[EAM (force field)] TiW₃ (P2/m): volume = 16.3 Å³/atom
[r²SCAN+SOC] Cs₂PbSb₂ (Ibam) (remark: doubtful: it includes the strain energy of another functional's geometry): formation energy = -0.44 eV/atom
[DFT (r2SCAN)] VPd2Pt (P4/mmm), -0.8% biaxial strain in the (100) plane (remark: without LO-TO splitting): highest zone-center phonon = 218 cm-1
[AK13] AsBInN (Amm2): mean electronic relative permittivity = 6.277, long-wavelength refractive index (mean over directions) = 2.505
[DFT (PBEsol)] Y2Sc2GaN5 (Immm): hole mass (harmonic mean over directions) = 0.396 m_e
[hybrid DFT (HSE06)] AuBa₂P (R-3m): formation energy = -0.96 eV/atom
[SCAN] NbTiWSi6 (P2): density of states within about 0.2 eV of the Fermi level = 0.328 states/eV per atom
[hybrid DFT (HSE06)] Ag₂BGaO₄ (I-4), +1.5% biaxial strain parallel to (001): volume = 11.4 Å³/atom
[hybrid DFT (HSE06)] MnMoF6 (R-3): magnetic moment = 0.88 μB/atom
[DFT (r2SCAN)] TaVIr2O8 (Immm), +1% biaxial strain in the (001) plane, other dimensions held: density of states within about 0.4 eV of the Fermi level = 0.314 states/eV per atom, spin polarisation near the Fermi level = 29.37 %, largest spin moment on one atom = 1.130 μB, energy relative to the unstrained cell = 4.790 meV/atom, mean in-plane stress, positive in tension = 6.929 GPa
[BEEF-vdW] 1T-vanadium ditelluride (P-3m1): density of states within about 0.4 eV of the Fermi level = 0.844 states/eV per atom, spin polarisation near the Fermi level = 63.04 %, largest spin moment on one atom = 1.339 μB
[SOGGA11-X] CsTlBa2Br6 (R3): theoretical band gap = 6.70 eV
[hybrid DFT (HSE06)] MoSi2-type Ti₂Zn: volume = 16.2 Å³/atom
[WC] Al₂GaN₄Sc (P-42m): formation energy = -1.21 eV/atom
[PET-OMAD-S (machine-learned potential)] GaPt₅ (Cmmm): bulk modulus = 241 GPa
[PET-OMAD-S (machine-learned potential)] CHf₂ (P-31m): lowest optical phonon at the zone centre (negative if imaginary) = 101.5 cm⁻¹